Computed values

| Formula | Symmetry | Case | Theory | Remark | Result |
|---|---|---|---|---|---|
| Pd3 Pt4 Si8 Ti1 | #6 | - | HSE06 | - | electronic density of states near the Fermi level (within about 0.4 eV) 0.271 states/eV per atom |
| Mo1 Nb1 S2 Se2 | - | phosphorus dopant on a sulfur site (next to 1 Mo and 2 Nb) in a sheet, 1 in every 12 substituted | r2SCAN | - | electronic density of states near the Fermi level (within about 0.4 eV) 0.460 states/eV per atom |
| Ge1 Si4 Sn3 | #146 | neutral silicon vacancy (next to 1 Ge and 3 Sn), supercell size: 32 atoms | SCAN | - | electronic density of states near the Fermi level (within about 0.4 eV) 0.268 states/eV per atom |
| Ca2CoC2N2 | C2/c | Cu substituting for Co, 1 in 4 | AM05 | - | electronic density of states near the Fermi level (within about 0.4 eV) 0.247 states/eV per atom |
| C1 Fe1 In1 Ni2 | #123 | neutral indium vacancy, supercell size: 30 atoms | HISS | not the ground state | electronic density of states near the Fermi level (within about 0.4 eV) 0.273 states/eV per atom; DOS spin polarization near EF 2.61 %; M_tot per cell 17.05 μ_B; largest local magnetic moment (spin contribution) 3.167 μ_B |
| Ag2 F5 Zn1 | #9 | indium dopant on a zinc site, 1 in every 4 substituted | PBEsol | doubtful: the average over energy may be far from the value at the Fermi level itself, and can even change the other way | electronic density of states near the Fermi level (within about 0.4 eV) 0.469 states/eV per atom |
| S5 Se3 Ta1 W3 | #1 | arsenic dopant on a selenium site (site 3 of 3), 1 in every 6 substituted | HSE06+D3(BJ) | - | electronic density of states near the Fermi level (within about 0.4 eV) 0.258 states/eV per atom |
| Ge1 Sb2 Te4 | #166 | - | r2SCAN | - | electronic density of states near the Fermi level (within about 0.4 eV) 0.447 states/eV per atom |
| Cu4 Nb1 Rh1 | #216 | molybdenum dopant on a niobium site, 1 in every 4 substituted | r2SCAN-L | - | electronic density of states near the Fermi level (within about 0.4 eV) 0.503 states/eV per atom |
| C1 Hf2 Rh6 | #225 | - | r2SCAN | - | electronic density of states near the Fermi level (within about 0.4 eV) 0.520 states/eV per atom |
| Ta4AlC3 MAX phase | - | sodium dopant on a tantalum site (3-fold site), Na doping level: 12.5% | rSCAN | - | electronic density of states near the Fermi level (within about 0.4 eV) 0.286 states/eV per atom |
| Mn1 Pt6 Rh1 | #139 | nickel dopant on a rhodium site, 1 in every 4 substituted | PBEsol | - | electronic density of states near the Fermi level (within about 0.4 eV) 1.153 states/eV per atom; DOS spin polarization near EF -0.86 %; M_tot per cell 1.181 μ_B; largest local magnetic moment (spin contribution) 3.850 μ_B |